Computed values

## Ga2GeSe [I-42d]
Boltzmann equation in r²SCAN results
ratio of the best direction's lattice thermal conductivity to the worst's at 300 K by the Boltzmann equation in r2SCAN: 1.03
lattice thermal conductivity in its worst direction at 300 K by the Boltzmann equation in r2SCAN: 9.62 W/(m K)
mean width of the phonons, as a share of their frequency, in r2SCAN at 300 K: 1.2 %
mean lattice thermal conductivity at 300 K by the Boltzmann equation in r2SCAN: 9.82 W/(m K)

## Gd2HfO5 [Cmcm]
Boltzmann equation in r²SCAN results
remark: without scattering by spins
ratio of the best direction's lattice thermal conductivity to the worst's at 300 K by the Boltzmann equation in r2SCAN: 1.71
lattice thermal conductivity in r2SCAN at 300 K in the worst direction: 6.55 W/(m K)
mean lattice thermal conductivity at 300 K by the Boltzmann equation in r2SCAN: 9.15 W/(m K)

## chalcopyrite zinc silicon arsenide
Boltzmann equation in r²SCAN+rVV10 results
ratio of the best direction's lattice thermal conductivity to the worst's at 300 K by the Boltzmann equation in r2SCAN: 1.12
lattice thermal conductivity in its worst direction at 300 K by the Boltzmann equation in r2SCAN: 21.09 W/(m K)
mean width of the phonons, as a share of their frequency, in r2SCAN with dispersion forces at 300 K: 0.4 %
mean lattice thermal conductivity at 300 K by the Boltzmann equation in r2SCAN: 22.75 W/(m K)
lab value: thermal conductivity = 0.14 W/(cm K) (300 K)

## Sr9Sn3N2 [P-3m1]
Boltzmann equation in r²SCAN results
remark: without scattering by electrons or spins; metallic, and in good metals electrons carry most of the heat; the lattice part leaves out scattering by electrons, so may be too high
ratio of the best direction's lattice thermal conductivity to the worst's at 300 K by the Boltzmann equation in r2SCAN: 1.20
lattice thermal conductivity in its worst direction at 300 K by the Boltzmann equation in r2SCAN: 1.02 W/(m K)
mean lattice thermal conductivity in r2SCAN at 300 K: 1.16 W/(m K)

## Ho5Pt2Te2 [Cmce]
Boltzmann equation in r²SCAN results
remark: without scattering by electrons; metallic, and in good metals electrons carry most of the heat; the lattice part leaves out scattering by electrons, so may be too high
ratio of the best direction's lattice thermal conductivity to the worst's at 300 K by the Boltzmann equation in r2SCAN: 1.15
lattice thermal conductivity in its worst direction at 300 K by the Boltzmann equation in r2SCAN: 0.98 W/(m K)
mean lattice thermal conductivity at 300 K by the Boltzmann equation in r2SCAN: 1.06 W/(m K)

## Cd4BeTe5 [I-4]
Boltzmann equation in r²SCAN results
ratio of the best direction's lattice thermal conductivity to the worst's at 300 K by the Boltzmann equation in r2SCAN: 1.15
lattice thermal conductivity in its worst direction at 300 K by the Boltzmann equation in r2SCAN: 3.54 W/(m K)
mean width of the phonons, as a share of their frequency, in r2SCAN at 300 K: 1.3 %
mean lattice thermal conductivity at 300 K by the Boltzmann equation in r2SCAN: 3.90 W/(m K)

## chalcopyrite BeSnAs2
Boltzmann equation in r²SCAN results
ratio of the best direction's lattice thermal conductivity to the worst's at 300 K by the Boltzmann equation in r2SCAN: 1.11
lattice thermal conductivity in its worst direction at 300 K by the Boltzmann equation in r2SCAN: 24.05 W/(m K)
mean width of the phonons, as a share of their frequency, in r2SCAN at 300 K: 0.3 %
mean lattice thermal conductivity at 300 K by the Boltzmann equation in r2SCAN: 25.81 W/(m K)

## Y2SiTe [R-3m]
Boltzmann equation in r²SCAN results
remark: without scattering by electrons; metallic, and in good metals electrons carry most of the heat; the lattice part leaves out scattering by electrons, so may be too high
ratio of the best direction's lattice thermal conductivity to the worst's at 300 K by the Boltzmann equation in r2SCAN: 1.07
lattice thermal conductivity in its worst direction at 300 K by the Boltzmann equation in r2SCAN: 12.71 W/(m K)
mean lattice thermal conductivity at 300 K by the Boltzmann equation in r2SCAN: 13.00 W/(m K)
mean lattice thermal conductivity in r2SCAN at 300 K in grains of 50 nm: 6.9 W/(m K)